First-principles data

According to rev-vdW-DF2, CH2C(CH)NH2 on θ-CuAl2(101), Al/Cu termination (remark: this method missed its lab check; the surface itself rearranges) has a ΔEf (vs. CH4(g), NH3(g), H2(g)) of 3.14 eV. At the HSE06 level, the Pt_Ge defect in alpha-GeSe (Δμi = 0 for all elements, relative to the elemental phases) (remark: a hybrid suits this metal reservoir poorly; not checked against measurements) shows a defect formation energy at mid-gap of 0.45 eV, a ground-state defect charge for EF − EV = Eg/2 of 0.00 e, a charge-state 0 formation energy (EF at the VB maximum) of 0.45 eV and a charge-state -2 formation energy (EF at the VB maximum) of 2.19 eV. At the PBE0-D3(BJ)//ωB97X-D3(BJ) level, the gas-phase reaction of Ti(CH3)Cl3 with (CH3)3CNH2 to form Ti((CH3)3CNH)(CH3)Cl2 by proton transfer and HCl elimination (remark: the same calculation in ωB97M-V missed its lab check on transition metals' reaction enthalpies) shows an enthalpy of reaction at 298 K of 55.1 kJ/mol. At the PBE0-D3(BJ)//ωB97X-D3(BJ) level, gaseous Pt(OH)(hfac) (name: (hexafluoroacetylacetonato)(hydroxo)platinum) (remark: not checked against measurements) shows a vertical ionisation energy (VIE) of 9.06 eV, an adiabatic ionization potential of 8.61 eV, a vertical EA of 2.01 eV, an EA_adiab of 2.50 eV and a vertical photodetachment energy of the anion of 3.19 eV. At the r2SCAN level, an O atom (bonded to 1 Ga and 3 Zn; 3.61 Å from the defect) at an O vacancy holding one H (charge +1; as H on metal; the missing O was bonded to 1 Ga and 3 Zn; nearest metals Zn at 2.0 Å, Zn at 2.0 Å, Ga at 2.1 Å, Zn at 2.1 Å and Ga at 3.2 Å) in amorphous oxide of Ga and Zn in the atomic ratio 1:1 (remark: not checked against measurements; a learned potential made the glass; without the cell's charged background, about 0.2 eV higher per unit of positive charge; with the core hole its sign may differ) shows a ΔEB(O 1s, initial state) with respect to the pristine-film O average of -0.05 eV and a ΔEB(O 1s, initial state) with respect to the same site in the defect-free cell of -0.20 eV. According to r2SCAN, CdTe (F-43m) at a substitutional Cu doping level of 9.0×10²⁰ cm⁻³ (Cd-site dopant fraction x = 6.25%) (periodic impurity array (q = 0), undoped r2SCAN+rVV10 latt. params., w/o SOC) (remark: not checked against measurements) has a valence band edge shift due to doping (lowest split component) of -0.510 eV, a SW of the lowest VBM sublevel of 10 %, a shift of the second-lowest VBM sublevel (doped − undoped) of 0.182 eV and a spectral weight carried by the second-lowest component of the split valence band maximum of 86 %. At the rev-vdW-DF2//r2SCAN+rVV10 level, the etch step CH2F2(g) → CH2F (on 1 O) + F (on 2 Ga), with the surface's O-Ga formed (CH2F2 breaking its C-F bond) on clean β-Ga2O3(010) surface (1.37 nm² surface cell) (remark: not checked against measurements; the surface is metastable, as it has a lower form) shows an energy barrier from the adsorbed reactants to the transition state of 1.07 eV, a transition-state energy minus the sum of the isolated reactant energies of 0.45 eV and an activation energy of the reverse reaction of 2.57 eV. At the B3LYP-D4/C-PCM level, the hydrolysis of the Si-Si bond in SiH2(SiH3)-SiH3 (a cluster model of silicon) in aqueous solution (without additional explicit water molecules, etchant 1 mol L⁻¹, direct path (no adduct)) (remark: this method missed its lab check) shows an increase in Gibbs energy at 25 °C across the pair of points setting the barrier in ωB97M-V of 190.3 kJ/mol. At the PBEsol ΔSCF on r2SCAN+rVV10 geometries level, a surface Hf atom (bonded to 6 O, and to O of the adsorbate; 2.0 Å below the adsorbate-free surface's top heavy atom) beside intact adsorbed EtOH on hydroxylated m-HfO2(-111) surface with terminal OH, bridging OH and H2O coverages of 2.3, 2.3 and 2.3 nm⁻² (adsorbate coverage of 0.76 per nm²) (remark: its lab check passed, but had no case like this; its calibration, in a metal, may not carry over; less sure for a transition metal in a compound) shows a BE(Hf 4f7/2) relative to E_vac of the surface prior to adsorption (single-line experimental calibration) of 20.74 eV. At the ωB97M(2) with measured sublimation enthalpies level, the reaction Co(tmeda)Cl2(g) + H2O2(g) → Co(s) + tmeda(g) + O2(g) + 2 HCl(g) (tmeda: tetramethylethylenediamine) (remark: the same calculation in ωB97M-V missed its lab check) shows an enthalpy of reaction at 298 K of 2.86 eV. According to LAK on r2SCAN geometries, O-site-doped InGaZnO4 (R3m, F/(F + O) = 1 at.%, N_F = 4.9×10²⁰ cm⁻³) (Ga and Zn in separate layers, periodic neutral dopants, site beside 1 Ga and 3 Zn, undoped r2SCAN lattice, site symmetry 3m, no SOC) (remark: not checked against measurements; another form is close in energy, and other methods may prefer it) has a ΔEV on doping (host-core aligned) of -0.028 eV, a Bloch character retained by the valence band edge of 92 %, a percentage contribution of fluorine to the valence band maximum (VBM) of 0.1 %, a shift of the conduction band minimum on doping, referenced to the host atomic cores of -0.031 eV, a spectral weight retained by the conduction band edge of 99 % and a percentage contribution of fluorine to the conduction band minimum (CBM) of 0.2 %. At the r2SCAN on r2SCAN+rVV10 geometries level, a C atom (in C9H17N2Zr; bonded to 3 H and N; one of 4 alike) of reacted ZrCp(NMe2)3 (split into C9H17FN2Zr (with F from the slab, with no bond to the surface) and C2H6N (on Si)) on α-cristobalite SiO2(101) surface with 4.9 F atoms per nm² (adsorbate coverage of 0.61 per nm²) (remark: other products may be lower) shows a Bader atomic charge q(C) in the electronic ground state of 0.47 e, a q_Bader(C) with the core hole (hole charge included) of -0.72 e, an extra electrons in the adsorbate's Bader volumes with the core hole relative to the ground state (overestimate of charge transfer) of 0.06 and a spread of the C 1s initial-state shifts across like atoms (highest minus lowest) of 0.35 eV. At the r2SCAN+rVV10//rev-vdW-DF2 level, the reaction Ru(dmpd)2* → Ru(CH3C(CH)CHC(CH2)CH3)(dmpd)* + H* on Ru(10-15) precovered with 1.2 dmpd per nm² (1.69 nm² cell, dmpd: 2,4-dimethylpentadienyl) (remark: the same calculation in rev-vdW-DF2 missed its lab check on clean surfaces' barriers; an adsorbed state may be short-lived) shows a transition-state energy relative to the adsorbed reactant of 0.24 eV. At the HSE06 ΔSCF on r2SCAN+rVV10 geometries level, an I atom (in H2ISi; bonded to Si) of reacted SiH2I2 (split into H2ISi (on As) and I (on In)) on bare In0.5Ga0.5As(110) surface (adsorbate coverage of 0.69 per nm²) (remark: its lab check passed, but had no case like this; the alloy is an ordered stand-in; other products may be lower) shows a BE(I 3d5/2) relative to E_vac of the surface prior to adsorption (single-line experimental calibration) of 625.29 eV. At the HSE06 on r2SCAN geometries level, a Zn atom (bonded to 4 O; 3.05 Å from the defect) (the lower in coupling of 2 such) at interstitial H (charge +1; as a hydroxyl; nearest metals In at 2.6 Å, In at 2.7 Å, In at 2.8 Å, Zn at 3.0 Å and In at 3.1 Å) in amorphous oxide of In and Zn in the atomic ratio 1:1 (remark: such values missed their lab check; a learned potential made the glass) shows a QCC C_Q for Zn-67 of -29.3 MHz. According to transition-state theory with Eckart tunneling on PBE0-D3(BJ)//ωB97X-D3(BJ), Ga(CH3)3 + PH3 → Ga(CH3)2(PH2) + CH4 (gas-phase protonolysis) (remark: the same calculation in ωB97M-V missed its lab check on rates) has a log10(k∞/cm³ molecule⁻¹ s⁻¹) at 100 °C of -25.7, a log10(k∞/cm³ molecule⁻¹ s⁻¹) at 200 °C of -23.2, a log10(k∞/cm³ molecule⁻¹ s⁻¹) at 300 °C of -21.4 and a log10(k∞/cm³ molecule⁻¹ s⁻¹) at 400 °C of -20.1. At the r2SCAN level, Nb on Y's site in YAl3N4 (Cm) (an ordered alloy) shows a nearest-neighbor Nb-N distance (charge state +2) of 1.90 angstrom, a Nb dopant offset from the lattice site at q = +2 of 0.01 angstrom, a nearest-neighbor Nb-N distance (charge state +1) of 1.97 angstrom and a Nb dopant offset from the lattice site at q = +1 of 0.04 angstrom. At the r2SCAN with a full core hole level, an O atom (of a hydroxyl; neighbours Ga at 1.85 Å (which has 4 O), In at 2.20 Å (6 O); H at 1.003 Å; 1.0 Å from the defect) at interstitial H (charge +1; as a hydroxyl; nearest metals Ga at 2.4 Å, Ga at 2.5 Å, In at 2.6 Å, Ga at 2.9 Å and In at 3.3 Å) in amorphous oxide of In and Ga in the atomic ratio 1:2 (broadened by 1 eV, energy scale aligned to the experimental peak of ZnO) (remark: not checked against measurements; a learned potential made the glass; includes a lasting rearrangement of the glass) shows a cross section at the 1st of 3 maxima in the O K-edge NEXAFS spectrum of 0.80 Mb, an O K-edge XANES peak height (absolute cross section, 2nd of 3 peaks) of 1.16 Mb and a peak absorption cross section σ_peak at the oxygen K edge (3rd peak out of 3) of 0.69 Mb. According to DD-r2SCAN, the (Mn_Ga–Sn_Ga) defect complex in wurtzite GaN (total magnetization (μB): 4 for q = +1, 5 for q = 0) (remark: such values missed their lab check) has a vertical emission energy for radiative electron capture at charge state +1 of 1.59 eV, a vertical photoionization energy for electron emission from charge state 0 of 2.96 eV, a vertical emission energy for radiative capture of a hole by the defect in charge state 0 of 0.73 eV and a Franck-Condon photoionization energy for hole release from charge +1 of 2.10 eV. At the r2SCAN level, Mn_Hf at the (0001) I2 stacking fault in Hf (P63/mmc, no. 194) (remark: not checked against measurements) shows an E_seg at the site nearest the fault plane, negative for binding of -0.103 eV and an E_seg at the most stable site near the fault, negative for binding of -0.133 eV. At the r2SCAN level, polar o-HfO2 with 6.25% of the cations replaced by Sc and 1.56% of the O sites left vacant as compensation (biaxially strained (+2%) (001) film, single Hf30Sc2O63 SQS, coherent polarization reversal, O-crossing path through Pbcm (cation planes traversed)) (remark: the same calculation in r2SCAN+rVV10 missed its lab check; real films switch at far lower fields) shows an Ec,int from the path's maximum slope, forward direction of 18.6 MV/cm and an intrinsic coercive field from the maximum slope of the switching path, backward of 18.4 MV/cm. At the LDA level, perovskite-type BaZrO3 co-doped on the Zr sublattice with 1 Mg and 2 Ta per 8 formula units (lowest-energy configuration found, zero stress, SG P4/m, pseudocubic a ≤ b ≤ c, single-domain, 0 K, strain held fixed) (remark: the same calculation in r2SCAN+rVV10 missed its lab check) shows a mean zero-frequency dielectric permittivity ε(0) of 48.6, a static relative permittivity along the a axis of 50.3, a static dielectric constant along b of 50.3 and a c-axis static κ of 45.4. At the RPBE ΔSCF on r2SCAN+rVV10 geometries level, a Br atom (bonded to Si, and to Ti of the surface; one of 4 alike) of intact adsorbed SiBr4 on bare TiN(100) surface (adsorbate coverage of 0.86 per nm²) (remark: its lab check passed, but had no case like this; partly dissociated, with a bond stretched by over 18%; at best metastable, as a reacted form is lower) shows an EB(Br 3d5/2) (EF = 0, calibrated to one experimental line) of 68.73 eV. At the DD-PBE0 on HSE06 geometries level, Mg on Hf's site next to W on Hf's site in HfZrO4 (Pc) (polar orthorhombic phase, Hf and Zr in alternate (001) planes, charge -1, spin 1/2, about C1 symmetry, nucleus: Mg with 6 O at 2.07 to 2.26 Å, part of the defect, 3.64 Å from the atom with the most spin) (remark: the isotropic part lacks core polarization) shows an isotropic HFCC of magnesium-25 of 0.01 MHz and a ²⁵Mg axial hyperfine parameter b (A∥ = a + 2b) of -0.10 MHz.